Simulation summary

Task: estimate the r²SCAN result for Pt3CuB [R-3m].
Answer: Vzz at the B nucleus -0.36 ×10²¹ V/m², unsigned quadrupole coupling constant (QCC) of B 0.351 MHz and highest ν_NQR(B) 0.175 MHz

Q: What does r²SCAN give for Ag3Au2Zn [Cmmm]?
A: The Vzz at the Au nucleus is -3.26 ×10²¹ V/m², the Au quadrupolar asymmetry parameter ηQ is 0.56, the unsigned quadrupole coupling constant (QCC) of Au is 43.1 MHz and the highest ν_NQR(Au) is 22.6 MHz.

Q: What does r²SCAN give for Ti3Mn2Ir [P4/mmm]?
A: The Vzz at the Ir nucleus is -10.6 ×10²¹ V/m² and the Ir quadrupolar asymmetry parameter ηQ is 0.00.

Task: estimate the r²SCAN+rVV10 result for IrPt₂Te₆ [C2/m, no. 12].
Answer: Vzz at the Pt nucleus 8.49 ×10²¹ V/m², Pt quadrupolar asymmetry parameter ηQ 0.12, Vzz at the Ir nucleus 11.8 ×10²¹ V/m², Ir quadrupolar asymmetry parameter ηQ 0.07, unsigned quadrupole coupling constant (QCC) of Ir 233 MHz and highest ν_NQR(Ir) 117 MHz

Q: What does r²SCAN+rVV10 give for KAuPaTe3 [Cmcm]?
A: The Vzz at the Au nucleus is -5.12 ×10²¹ V/m², the Au quadrupolar asymmetry parameter ηQ is 0.06, the unsigned quadrupole coupling constant (QCC) of Au is 67.7 MHz and the highest ν_NQR(Au) is 33.9 MHz.

Task: estimate the r²SCAN result for Mg₂Sr₅Zn [Pbam, no. 55].
Answer: Vzz at the Mg nucleus -0.41 ×10²¹ V/m², Mg quadrupolar asymmetry parameter ηQ 0.98, unsigned quadrupole coupling constant (QCC) of Mg 1.98 MHz, highest ν_NQR(Mg) 0.527 MHz, Vzz at the Zn nucleus 3.08 ×10²¹ V/m² and Zn quadrupolar asymmetry parameter ηQ 0.36

Q: What does r²SCAN+rVV10 give for AuI₂Rb [R3̄m, no. 166]?
A: The Vzz at the Au nucleus is -38.9 ×10²¹ V/m² and the Au quadrupolar asymmetry parameter ηQ is 0.00.

Task: estimate the r²SCAN+rVV10 result for Tl2AuCl4 [P4/mmm].
Answer: Vzz at the Au nucleus 22.2 ×10²¹ V/m², Au quadrupolar asymmetry parameter ηQ 0.00, unsigned quadrupole coupling constant (QCC) of Au 294 MHz and highest ν_NQR(Au) 147 MHz